Calculated properties

La2Pd6Zn [P-3m1, #164], (0001) slab, 11.7 Å film by r2SCAN+SOC => E_vac − EF 4.43 eV
NbCu2Zn3 [P4/mmm], (110) surface, 6.0 Å film by HSE06 => E_vac − EF 4.38 eV
La3Ni3Ge2 [Cmcm, #63], (1 1 0) slab, 7.8 Å film by HISS => E_vac − EF 2.90 eV
VAgAl2 [P4/mmm, #123], (1 1 0) slab, 3.9 Å film by HSE06 => E_vac − EF 4.06 eV
Pd3InSn [C2/m], (100) surface, 4.9 Å film by HSE06 => E_vac − EF 4.55 eV
BaAu3Ge, (100) surface slab, about 12 Å thick (on the ordered crystal's own axes), with Zn for the outermost Au by PBEsol => E_vac − EF 3.66 eV
Y2CuGe6 [Amm2, #38], (0 1 0) slab, 8.0 Å film by LDA => E_vac − EF 4.16 eV
Y2Pt3Cu [P63/mmc], (10-10) surface, 14.1 Å film by BEEF-vdW => E_vac − EF 3.62 eV
LaPtAuAl2, (100) surface slab, about 9 Å thick (on the ordered crystal's own axes), with Ga for the outermost Al by PBEsol => E_vac − EF 3.94 eV
RhCoPt2 [R-3m, #166], (11-20) slab, 5.4 Å film by HSE06 (remark: doubtful) => E_vac − EF 4.82 eV
CaLa2O2, (101) surface slab, about 12 Å thick (on the ordered crystal's own axes), with Pr for the outermost La by PBEsol => E_vac − EF 2.30 eV
LaPdSi [I4_1md, #109], (1 0 0) slab, 8.5 Å film by PBEsol => E_vac − EF 3.36 eV
Cu2SiTe3 [Imm2, #44], (1 0 0) slab, 6.3 Å film by r2SCAN+SOC => E_vac − EF 5.18 eV
Sc2CoIn [P4/mmm, #123], (1 1 0) slab, 8.9 Å film by PBEsol => E_vac − EF 3.87 eV
NbPd7 [I4/mmm], (100) surface, 9.8 Å film by r2SCAN+SOC => E_vac − EF 4.77 eV
MgSc5Pt4 [P4/mmm, #123], (1 0 1) slab, 9.8 Å film by HSE12s => E_vac − EF 3.81 eV
TiTaNb2C3 [R3m], (11-20) surface, 6.2 Å film by HSE06 => E_vac − EF 3.43 eV
Zr2Co2Sn [Cmmm, #65], (1 0 0) slab, 3.9 Å film by LDA => E_vac − EF 3.58 eV
CaPdAuGa2 [P4/nmm, #129], (1 0 0) slab, 4.2 Å film by PBEsol => E_vac − EF 3.67 eV
ScRhAu2 [I4/mmm, #139], (1 0 0) slab, 9.7 Å film by HSE06 => E_vac − EF 4.31 eV
ScZrGa4 [Imm2, #44], (0 1 0) slab, 9.8 Å film by r2SCAN+SOC => E_vac − EF 4.31 eV
Ta2NbMo3 [P4/mmm], (110) surface, 9.0 Å film by PBEsol => E_vac − EF 4.61 eV
NbCo3 [R-3m, #166], (0001) slab, 8.2 Å film by r2SCAN => E_vac − EF 4.80 eV
Y3PdCu2 [P4/mmm, #123], (1 1 0) slab, 4.9 Å film by r2SCAN+rVV10 => E_vac − EF 3.14 eV
Sr2Pb [Pnma, #62], (0 0 1) slab, 15.1 Å film by PBEsol (remark: doubtful) => E_vac − EF 2.58 eV
lithium-intercalated graphite (LiC6), (10-10) slab, 11.2 Å film by LDA => E_vac − EF 5.73 eV
AuSb [Pnma, #62], (0 1 0) slab, 7.6 Å film by HSE06 => E_vac − EF 4.62 eV
Ta3Nb8 [C2/m, #12], (0 0 1) slab, 18.6 Å film by r2SCAN+SOC => E_vac − EF 3.78 eV
Au3In2Bi [Cmcm, #63], (0 1 0) slab, 3.8 Å film by LDA => E_vac − EF 4.16 eV
Nb4AlSiC2 [P-6m2, #187], (11-20) slab, 4.7 Å film by PBEsol => E_vac − EF 3.91 eV
La6Ag5Al, (010) surface slab, about 8 Å thick ({110} on the underlying cubic axes), with Zn for the outermost Ag by HLE17 => E_vac − EF 3.13 eV
Hf2NiCu3Ga2 [P3m1, #156], (11-20) slab, 10.3 Å film by HSEsol => E_vac − EF 4.68 eV